First-principles data

PBEsol gives the neutral V_Ba defect (4-fold site) in Ba₈Pt₅ (No. 38) (26-atom simulation cell, Pt-rich chemical potentials) a formation energy of 0.64 eV.

r²SCAN gives Mg₃AgCu₂ (No. 123) a formation energy of -0.11 eV/atom.

r²SCAN+SOC predicts that the neutral V_B defect in Zr₃InB (No. 221) (35 atoms/cell) has a density of states within about 0.4 eV of the Fermi level of 0.665 states/eV per atom.

HSE06 predicts that the (110) surface of Zn2OS (I-42d) (7.0 Å film) has an ionization potential of 6.69 eV.

r²SCAN predicts that the neutral V_Ga defect (site 1 of 2) in In₃Ga₂Al₃N₈ (No. 35) (32 atoms/cell) (remark: doubtful: the cell, or its vacuum, may be too small for this result) has a net spin moment of the cell of 0.999 μB and a largest spin moment on one atom of 0.344 μB.

r²SCAN gives the Ni_Zn defect in Mg₂LaZn₃ (No. 191) (on 1 of 18 sublattice sites) a lattice constant a of 5.611 Å, a lattice constant c of 4.448 Å, a mean distance from the doped site to its 8 nearest neighbours of 2.658 Å and a change in volume per atom of -0.823 %.

rMS-RPBEl predicts that Sc₄Si₃Ge (No. 8) (remark: doubtful: it includes the strain energy of another functional's geometry) has a formation energy of -0.81 eV/atom.

HSE06 gives the P_S defect in MgCd₂HgS₄ (No. 121) (on 1 of 16 sublattice sites) (remark: doubtful: the run may have ended in a false, metastable or unconverged electronic or spin state) a calculated widest gap near the Fermi level of 1.245 eV and a calculated gap between filled and empty levels of 0.000 eV.

HSE06 predicts that the (001) Rb₂SrSnTe₄ surface (No. 121) (film 11.9 angstroms in thickness) has an ionization potential of 5.50 eV.

MACE-MPA-0+D3(BJ) (machine-learned potential) gives ZrSn₃S₇Se (No. 6) a shear modulus (Hill average) of 23.66 GPa, a Young's modulus (Hill average) of 59.02 GPa and a Poisson's ratio (Hill average) of 0.247.

BEEF-vdW predicts that Cl substituting for Br (site 2 of 2) in CaHBr2 (P-1) (1 in 16) (remark: doubtful: it includes the strain energy of another functional's geometry) has a substitution energy of -0.40 eV.

HSEsol gives a sheet of HfTaS3Se (Pm) (2 layers) a calculated band gap of 0.00 eV.

WC predicts that Sn substituting for Mg in MgAu3Cu (C2/c) (1 in 6) (remark: doubtful: it includes the strain energy of another functional's geometry) has a substitution energy of 1.18 eV.

PBEsol gives CoPTe (No. 61) a volume of 16.3 Å³/atom.

PBEsol predicts that the neutral V_S defect (next to 1 S) in a sheet of AsS₂ (30-atom simulation cell, S-rich chemical potentials) has a formation energy of 0.82 eV.

PET-OMAD-S (machine-learned potential) gives the (112̄0) AgTlO₂ surface (No. 166) (film 3.4 angstroms in thickness) a surface energy of 0.49 J/m2.

TPSS predicts that a two-dimensional crystal of HgTeSe₂ (No. 12) (N = 3 layers) has an ionization potential of 4.93 eV.

optB88-vdW predicts that the Mg_Ag defect in AgTaS₃ (No. 63) (on 1 of 6 sublattice sites) (remark: doubtful: it includes the strain energy of another functional's geometry) has a substitution energy of -1.60 eV.

N12-SX predicts that the (10-11) surface of Nb2O3 (R-3) (12.5 Å film) has a calculated band gap of 1.13 eV.

r²SCAN+D3(BJ) predicts that the neutral Fᵢ defect in AuAsO₃ (No. 12) (30 atoms per supercell, pure elements as reference) has a formation energy of -0.42 eV.

HISS predicts that the (112̄0) CoNiCu₂ surface (No. 166) (film 6.2 angstroms in thickness) (remark: doubtful: the cells may be in different spin or electronic states, so their differences needn't come from the stated change) has a magnetic moment of 0.70 μB/atom.

r²SCAN+rVV10 gives the Al_Co defect (8-fold site) in Co₅Si₃ (No. 193) (on 1 of 20 sublattice sites) a density of states within about 0.4 eV of the Fermi level of 0.488 states/eV per atom, a spin polarisation near the Fermi level of -28.06 %, a net spin moment of the cell of 14.14 μB and a largest spin moment on one atom of 1.252 μB.

TM predicts that a neutral Al vacancy in La5Ru3Al2 (I213) (40-atom cell) has a calculated gap between filled and empty levels of 0.000 eV.

LDA gives a (0001)-oriented film of Ni₂Sn₃ (around 11 angstroms thick, outermost nickel swapped out for gold) a density of states within about 0.2 eV of the Fermi level of 0.590 states/eV per atom.

PBEsol predicts that a (100)-oriented film of BaMgIn₃ (approximately 7 Å thick) has a work function of 3.66 eV.

r²SCAN predicts that Cs2GeCl5Br (I4mm) has a volume of 31.6 Å³/atom.

PBEsol gives TaMoNiAl (No. 216) a density of states within about 0.2 eV of the Fermi level of 0.488 states/eV per atom and a mean Fermi velocity of 2.400 10⁵ m/s.

PBEsol gives K₃Cd₃OCl₈ (No. 1) (dopants on mutually distant sites) (remark: doubtful: the cells may differ in a second way, such as a distortion that only some of them made, so their differences needn't come from the stated change) an interaction energy of the pair (negative for attraction) of -0.037 eV.

HSEsol predicts that the (001) Ba₃CaMg surface (No. 63) (film 6.2 angstroms in thickness) has a density of states within about 0.2 eV of the Fermi level of 0.987 states/eV per atom.

HSE06 predicts that the (001) surface of IrPTe (Pbca) (18.3 Å film) has a calculated band gap of 1.14 eV.

PBEsol gives MgCd₂Sc₆In₃ (No. 12) a formation energy of -0.39 eV/atom.

HSEsol predicts that MgCr5Se8 (I-4m2) has a largest spin moment on one atom of 3.586 μB.